Q: What does r²SCAN give for the Sn2Ca5 (1 1 1) surface (Cccm) (remark: perhaps lowered by a distortion)?
A: The surface formation energy is 0.65 J/m2.

Q: What does r²SCAN give for the Zn2PtNi5 (1 0 0) surface (I4/mmm)?
A: The surface formation energy is 1.96 J/m2.

Task: estimate the r²SCAN result for the AlMoP3O12 (11-20) surface (R-3).
Answer: surface formation energy 0.51 J/m2

Q: What does r²SCAN give for the (100) surface of LaVO4 (Cmce)?
A: The surface formation energy is 0.53 J/m2.

Task: estimate the r²SCAN+rVV10 result for the (201) surface of pyrite-type CdS2 (Pa-3).
Answer: surface formation energy 0.65 J/m2

Task: estimate the r²SCAN result for the MoMgN2 (10-13) surface (P63/mmc).
Answer: surface formation energy 2.78 J/m2

Task: estimate the r²SCAN result for the AlCaLiN2 (1 0 0) surface (P2/m).
Answer: surface formation energy 1.27 J/m2

Q: What does r²SCAN give for the Ga2Nd2CaO7 (5 1 -1) surface (Cc)?
A: The surface formation energy is 1.34 J/m2.

Task: estimate the r²SCAN+rVV10 result for the Mg2Ca7Sb2Te6 (12-32) surface (R-3m).
Answer: surface formation energy 0.57 J/m2

Q: What does r²SCAN+rVV10 give for the N2O5S2F4 (1 0 1) surface (P1)?
A: The surface formation energy is 0.10 J/m2.

Q: What does r²SCAN give for the GaRbSe2 (2 0 1) surface (I4/mcm)?
A: The surface formation energy is 0.27 J/m2.

Q: What does r²SCAN+rVV10 give for the InCd3AgTeSe4 (1 0 0) surface (Cm)?
A: The surface formation energy is 0.50 J/m2.

Q: What does r²SCAN give for the ZrAlF7 (1 0 0) surface (P21/c)?
A: The surface formation energy is 0.67 J/m2.

Q: What does r²SCAN give for the Nb5Ru3O16 (1 0 1) surface (P-421m)?
A: The surface formation energy is 1.46 J/m2.

Task: estimate the r²SCAN+rVV10 result for the Nb10S18F3 (0001) surface (P3m1).
Answer: surface formation energy 0.08 J/m2

Q: What does r²SCAN+rVV10 give for the ReRbO4 (1 0 2) surface (Pnma)?
A: The surface formation energy is 0.27 J/m2.

Task: estimate the PBEsol result for the Ga2IrY3La3 (21-30) surface (P-62m).
Answer: surface formation energy 1.09 J/m2

Task: estimate the r²SCAN result for the Ta3SnY8O21 (1 3 0) surface (C2) (remark: may be polar).
Answer: surface formation energy 1.21 J/m2

Q: What does r²SCAN give for the Ti4Zn3SrO12 (2 1 1) surface (Im-3)?
A: The surface formation energy is 1.28 J/m2.

Task: estimate the r²SCAN+U result for the Fe14Ca4O25 (1 1 1) surface (C2) (remark: may be polar).
Answer: surface formation energy 1.10 J/m2

Task: estimate the r²SCAN result for the HfAc2S5 (0 0 1) surface (Pnma).
Answer: surface formation energy 0.54 J/m2

Q: What does r²SCAN+U+rVV10 give for the CuLiO2 (10-17) surface (R-3m)?
A: The surface formation energy is 1.22 J/m2.

Task: estimate the r²SCAN result for the (331) surface of Dy2Mn2O7 (Fd-3m) (remark: may be polar).
Answer: surface formation energy 1.55 J/m2

Task: estimate the r²SCAN result for the Lu2BaO4 (1 3 1) surface (Cmcm).
Answer: surface formation energy 0.98 J/m2

Task: estimate the r²SCAN result for the GdK3Br6 (0 0 1) surface (P21/c).
Answer: surface formation energy 0.19 J/m2

Task: estimate the r²SCAN result for the (01-13) surface of TlBa6Lu2Ta3O18 (P-3).
Answer: surface formation energy 1.18 J/m2

Q: What does r²SCAN give for the (114) surface of ZrGeO4 (I41/a)?
A: The surface formation energy is 1.32 J/m2.

Q: What does r²SCAN give for the AlRe4WV2 (1 0 0) surface (I4/mmm)?
A: The surface formation energy is 3.27 J/m2.

Task: estimate the r²SCAN result for the Hf2GeSeS4 (01-18) surface (P3m1) (remark: may be polar).
Answer: surface formation energy 0.41 J/m2

Task: estimate the r²SCAN result for the ordered Ga0.25Al0.75As (3 3 1) surface (P-43m) (remark: may be polar).
Answer: surface formation energy 1.04 J/m2

Task: estimate the r²SCAN result for the CoHfSi (2 1 0) surface (Pnma).
Answer: surface formation energy 2.28 J/m2

Task: estimate the r²SCAN+rVV10 result for the (112) surface of Rb3BAs2 (Immm) (remark: perhaps lowered by a distortion).
Answer: surface formation energy 0.28 J/m2